Calculated properties

Crystal & Space group & System & Functional & Remark & Result \\
\hline
bare (0001)-oriented β-Si3N4 surface & - & surface N atom (bonded to 2 Si, and to C of the adsorbate; 0.4 Å below the adsorbate-free surface's top heavy atom) beside intact adsorbed RuCp2, adsorbed at an areal density of 0.67/nm² & r²SCAN ΔSCF on r²SCAN+rVV10 geometries & its lab check passed, but had no case like this; the surface is metastable, as it has a lower form; partly dissociated, with a bond stretched by over 18% & N 1s BE (vs. E_vac of the adsorbate-free surface, one-point calibration to experiment) 403.10 eV; N 1s core-level shift with respect to the substrate line 0.46 eV; initial-state N 1s chemical shift referenced to the substrate signal 0.35 eV; screening component of the substrate-referenced nitrogen 1s binding-energy shift 0.11 eV \\
melt-quenched amorphous InGaZnO4 (quench rate 270 K/ps) & - & In atom (bonded to 5 O; 3.71 Å from the defect) at interstitial H (charge +1; as a hydroxyl; nearest metals Zn at 2.5 Å, Ga at 2.6 Å, In at 2.6 Å, Zn at 2.9 Å and In at 3.1 Å) & HSE06 on r²SCAN geometries & such values missed their lab check, which had only other elements; a learned potential made the glass & indium-115 quadrupolar coupling C_Q 232 MHz \\
isolated Ru adatom on 2 ML of pseudomorphic Co on Cu(100) & - & - & DFT (PBEsol) & the added element's arrangement is assumed & nearest-neighbor Co distance at the saddle point of the minimum-barrier hop 2.23 angstrom; height above the topmost atom of the clean surface at the saddle point of the lowest-barrier hop 1.70 angstrom; q_Bader at the saddle point of the easiest hop -0.11 e; absolute Hirshfeld spin moment of the adatom at the saddle point of the easiest hop 1.93 μ_B \\
LuPdSn & P-62m & r2SCAN structure & r²SCAN + SOC + Boltzmann transport with a constant mean free path & the same calculation in r2SCAN missed its lab check; so anisotropic that a polycrystal's value can lie far from the mean & ordinary Hall effect (OHE) coefficient in a weak a-axis magnetic field at 295 K (negative for electrons) 0.990 ×10⁻¹⁰ m³/C; normal Hall coefficient at 295 K in a weak magnetic field parallel to c (negative for n-type conduction) 24.0 ×10⁻¹⁰ m³/C; ordinary ⟨RH⟩ (295 K, B → 0, orientation average) 8.67 ×10⁻¹⁰ m³/C \\
monoclinic HfO2 & P21/c & F on O's site next to interstitial F, charge +1, spin 1/2, on the O site with 3 Hf at a mean 2.08 Å, about C1 symmetry, nucleus: Hf with 7 O at 2.05 to 2.24 Å, 3.06 Å from the atom with the most spin & HSE06 hybrid DFT & a lower, rearranged state exists & atomic spin population (Voronoi partitioning) -0.006 electrons; d contribution to the site's PAW-sphere spin magnetisation -0.005 electrons \\
an intermediate of the gas-phase ligand exchange ZnCl2 + Al(CH3)3 → Zn(CH3)Cl + Al(CH3)2Cl & - & singlet, with both the old and the new bonds & ωB97X-D3(BJ) & - & entropy relative to the separated reactants at 298 K and 1 bar -152.5 J/(mol K); Hirshfeld charge of the first reactant fragment 0.01 e \\
LiSnS2 & R-3m, No. 166 & cell and coordinates from the r²SCAN meta-GGA & r²SCAN + Boltzmann transport with a constant mean free path & this method missed its lab check; the lattice has imaginary phonons at 295 K in one or more functionals; the mean Hall coefficient's sign depends on the scattering that is assumed & ordinary Hall effect (OHE) coefficient in a weak a-axis magnetic field at 295 K (negative for electrons) 1.59 ×10⁻¹⁰ m³/C; normal Hall coefficient at 295 K in a weak magnetic field parallel to c (negative for n-type conduction) -3.11 ×10⁻¹⁰ m³/C; ordinary ⟨RH⟩ (295 K, B → 0, orientation average) 0.022 ×10⁻¹⁰ m³/C \\
amorphous SiO2 with 4.1 OH per nm² & - & reaction O-H* + Ru(acac)2(CO)2 → O-Ru(acac)(CO)2* + Hacac (Ru(acac)2(CO)2 = bis(acetylacetonato)dicarbonylruthenium) at a full inhibitor layer of bis(dimethylamino)dimethylsilane (bound by SiMe2(NMe2)2 + H* → SiC4H12N* + C2H7N; 2.1 per nm²), less one molecule per cell,, 1.45 nm² cell & optB88-vdW//r²SCAN+rVV10 & not checked against measurements; one patch of a glass that a learned potential made; the reference layer relaxed to a lower form; the slab has a lower form & TS energy relative to separated reactants 0.34 eV; ΔE‡ (from the adsorbed state) 1.87 eV; shift of the transition-state energy by the inhibitor, inhibited less uninhibited surface, each at its best site 0.85 eV; ΔE_rxn (separated reactants → adsorbed products) -0.40 eV; ΔE_rxn (separated reactants → separated products) 0.72 eV \\
α-aluminum oxide & R-3c, No. 167 & Cl-on-O substitution adjacent to the O self-interstitial, charge +1, C1 symmetry, local vibrational mode: the only one, mainly a stretch of O-O & RPBE at r²SCAN's lattice & its lab check passed, but had no case like this; the structure may be metastable in r2SCAN & harm. freq. 1102 cm⁻¹ \\
tetragonal (P42/nmc) ZrO2 with Ca on 3.12% of the cation sites and Mo on 3.12% of the cation sites & - & stress-free, one quasi-random Zr30CaMoO64 cell & HSE06 hybrid DFT & not checked against measurements & shortest edge length of the pseudo-cubic unit cell 5.085 angstrom; median of the three pseudocubic lattice parameters 5.093 angstrom; longest pseudocubic lattice constant 5.209 angstrom \\
Mo(110) (clean surface) & - & ordered monolayer of the phosphonic acid C12H24F3O3P (R-PO(OH)2 → RPO3H* + ½ H2, R = 12,12,12-trifluorododecyl), packing density 4.77 molecules/nm², 1 per supercell & rev-vdW-DF2 & this kind of calculation missed its lab check & monolayer thickness (top atom of the uncoated surface to top atom of the molecules, excluding H) 17.3 angstrom \\
H2O on the mixed cobalt/silicon-terminated CoSi (100) surface & - & - & RPBE//rev-vdW-DF2 & the same calculation in rev-vdW-DF2 missed its lab check & adsorption energy ΔE_ads (exothermic negative) -0.30 eV \\